Simulation summary

interstitial F in a stack of amorphous HfO2 and amorphous SiO2 between TiN(001) electrodes with 1.7 more O per nm², 2.0 Å from the electrode's outer plane at interface 2 (with the amorphous SiO2), 8.6×10¹³ per cm² / r2SCAN (remark: one site in one model) / number of electrons transferred from the defect to the electrode (Bader) -0.54 / F–Ti bond length, the shortest bond of the F atom 1.800 Å / Bader partial charge of F -0.66 e
Cl_O in the TiN(001)/a-HfO₂/TiN(001) stack, mixed Hf/Ti site (2 Hf, 1 Ti), 2.4 Å from the electrode's outermost plane at interface 1, 8.6×10¹³ cm⁻² / PBEsol (remark: one site in one model) / number of electrons transferred from the defect to the electrode (Bader) 0.42 / Bader partial charge of Cl -0.69 e